{"compound": "Si₂CN₄", "space_group": "Aea2", "system": "Rh incorporated on the C sublattice (Rh(C))", "method": "DD-RSH-CAM", "remark": "a charge may not be stable; the carriers may be the host's own; a further charge may be stable", "lowest stable defect charge state [e]": -5}
{"compound": "Pb2ZrTiO6", "space_group": "R3m", "system": "Ru on Zr's site", "method": "DD-RSH-CAM", "remark": "a charge may not be stable; the carriers may be the host's own; a further charge may be stable", "lowest stable defect charge state [e]": -4}
{"compound": "zinc blende Ge₀.₅Si₀.₅", "system": "vanadium incorporated on the Si sublattice", "method": "r2SCAN with HSE06 band edges", "remark": "a further charge may be stable; this method missed its lab check", "lowest stable defect charge state [e]": -1}
{"compound": "luzonite Ga₀.₇₅Al₀.₂₅As", "space_group": "P-43m", "system": "Au incorporated on the Ga sublattice (Au(Ga)), atomically ordered alloy", "method": "DFT-HSE06", "lowest stable defect charge state [e]": -2}
{"compound": "InAlP2", "space_group": "P-4m2", "system": "Na on Al's site", "method": "DFT-HSE06", "remark": "a further charge may be stable", "lowest stable defect charge state [e]": -2}
{"compound": "cristobalite-like GeSe₂", "space_group": "I-42d", "system": "Pt incorporated on the Ge sublattice (Pt(Ge))", "method": "DFT-HSE06", "remark": "a charge may not be stable; a further charge may be stable", "lowest stable defect charge state [e]": -4}
{"compound": "GaSb", "system": "I incorporated on the Sb sublattice (I(Sb))", "method": "DD-RSH-CAM", "remark": "a charge may not be stable; a further charge may be stable", "lowest stable defect charge state [e]": -2}
{"compound": "ordered AlSb₀.₇₅As₀.₂₅", "space_group": "P-43m", "system": "Rh incorporated on the Al sublattice (Rh(Al)), atomically ordered alloy", "method": "DFT-HSE06", "remark": "a charge may not be stable", "lowest stable defect charge state [e]": -2}
{"compound": "zinc blende ZnS", "space_group": "F-43m", "system": "Ta at an interstitial site (Taᵢ)", "method": "DD-RSH-CAM", "remark": "a lower state may be missing; a further charge may be stable; this method missed its lab check", "lowest stable defect charge state [e]": -1}
{"compound": "HfO₂", "space_group": "Pca2₁", "system": "Co incorporated on the Hf sublattice (Co(Hf))", "method": "DFT-HSE06", "remark": "a further charge may be stable; this method missed its lab check", "lowest stable defect charge state [e]": -3}
{"compound": "ordered Mg₀.₂₅Zn₀.₇₅Se", "space_group": "P-43m", "system": "As incorporated on the Zn sublattice (As(Zn)), atomically ordered alloy", "method": "DFT-HSE06", "lowest stable defect charge state [e]": -1}
{"compound": "Zn2SnO4", "space_group": "P4122", "system": "interstitial N", "method": "DD-RSH-CAM", "remark": "a lower state may be missing; a further charge may be stable; a charge may not be stable; this method missed its lab check", "lowest stable defect charge state [e]": -1}
{"compound": "β-Si3N4", "space_group": "P63/m", "system": "Gd on Si's site", "method": "r2SCAN with HSE06 band edges", "remark": "a charge may not be stable; a further charge may be stable; the carriers may be the host's own; this method missed its lab check", "lowest stable defect charge state [e]": -3}
{"compound": "ordered Mg₀.₅Zn₀.₅Se", "space_group": "P-4m2", "system": "As incorporated on the Se sublattice (As(Se)), atomically ordered alloy", "method": "r2SCAN+rVV10 with HSE06 band edges", "remark": "a further charge may be stable; this method missed its lab check", "lowest stable defect charge state [e]": -1}
{"compound": "ZnTe", "system": "Bi incorporated on the Zn sublattice (Bi(Zn))", "method": "DD-RSH-CAM", "remark": "a charge may not be stable; a further charge may be stable", "lowest stable defect charge state [e]": -3}
{"compound": "Cu₂O", "space_group": "Pn-3m", "system": "Nb incorporated on the Cu sublattice (Nb(Cu))", "method": "r2SCAN with HSE06 band edges", "remark": "a charge may not be stable; a further charge may be stable", "lowest stable defect charge state [e]": -2}
{"compound": "zircon-type ZrSiO₄", "system": "Ta incorporated on the Zr sublattice (Ta(Zr))", "method": "DFT-HSE06", "remark": "the carriers may be the host's own; a charge may not be stable; this method missed its lab check", "lowest stable defect charge state [e]": -1}
{"compound": "WO3", "space_group": "P21/c", "system": "Mn on W's site", "method": "r2SCAN with HSE06 band edges", "remark": "the carriers may be the host's own; a further charge may be stable; this method missed its lab check", "lowest stable defect charge state [e]": -4}
{"compound": "HfSiO4", "space_group": "I41/amd", "system": "Mn on Si's site", "method": "DD-RSH-CAM", "remark": "this method missed its lab check", "lowest stable defect charge state [e]": -2}
{"compound": "GaAlSb2", "space_group": "P-4m2", "system": "Pd on Al's site, an ordered alloy", "method": "r2SCAN+rVV10 with HSE06 band edges", "remark": "a charge may not be stable; a further charge may be stable", "lowest stable defect charge state [e]": -2}
{"compound": "alpha-Bi₂Se₃", "system": "Au at an interstitial site (Auᵢ)", "method": "DFT-HSE06", "remark": "a lower state may be missing; a further charge may be stable; this method missed its lab check", "lowest stable defect charge state [e]": 0.00}
{"compound": "cubic dysprosium sesquioxide", "system": "Rh incorporated on the Dy sublattice, lattice site of multiplicity 8 and Wyckoff letter a, bonded to 6 O, bond lengths averaging 2.28 Å", "method": "r2SCAN with HSE06 band edges", "remark": "a charge may not be stable; a further charge may be stable", "lowest stable defect charge state [e]": -4}